DFT results

1. AlPt2 (Pmma), -1% isotropic strain within the (100) plane: MEAM (force field) energy relative to the unstrained cell 3.183 meV/atom, mean in-plane stress, positive in tension -3.520 GPa
2. Ni4Co2AuIn3 (Pm), +0.75% biaxial strain in the (001) plane: HSE06 (remark: doubtful) energy relative to the unstrained cell 0.895 meV/atom, mean in-plane stress, positive in tension 0.993 GPa
3. ordered ScIn0.5Ga0.5O3 (R3), +0.75% uniaxial strain parallel to [11-20]: r2SCAN energy relative to the unstrained cell 0.425 meV/atom, uniaxial stress, positive in tension 1.686 GPa
4. stannite-type SnHgCu2Te4, +1.2% uniaxial strain parallel to [001]: SOGGA energy relative to the unstrained cell 0.415 meV/atom, uniaxial stress, positive in tension 0.407 GPa
5. Hf3Rh2PdAl3 (P-62m), -3% biaxial strain in the (0001) plane: r2SCAN (remark: doubtful) energy relative to the unstrained cell 14.94 meV/atom
6. PtNi3La4O10 (P-1), -2% isotropic strain within the (001) plane: PBEsol (remark: doubtful) energy relative to the unstrained cell 10.09 meV/atom, mean in-plane stress, positive in tension -6.213 GPa
7. InNaO2 (R-3m), -1.6% uniaxial strain parallel to [1-100]: PBEsol energy relative to the unstrained cell 1.890 meV/atom, uniaxial stress, positive in tension -3.089 GPa
8. Ga2InP2Sb (Imm2), +1% isotropic strain within the (010) plane: r2SCAN energy relative to the unstrained cell 2.031 meV/atom, mean in-plane stress, positive in tension 1.389 GPa
9. 27H-SiC (P3m1), -0.5% uniaxial strain along [11-20]: r2SCAN+D4 energy relative to the unstrained cell 0.406 meV/atom, uniaxial stress, positive in tension -2.542 GPa
10. Co4Cu5Ni (P2/m), +1.6% uniaxial strain along [100]: EAM (force field) energy relative to the unstrained cell 1.430 meV/atom, uniaxial stress, positive in tension 2.416 GPa
11. Sc2MgS4 (Fd-3m), -1.5% uniaxial strain parallel to [001]: PET-MAD-S 1.6 (machine-learned potential) energy relative to the unstrained cell 0.883 meV/atom, uniaxial stress, positive in tension -0.833 GPa
12. Mg2HgZnS4 (Cm), -1.5% biaxial strain in the (010) plane: PBEsol+D3(BJ) energy relative to the unstrained cell 2.552 meV/atom, mean in-plane stress, positive in tension -1.304 GPa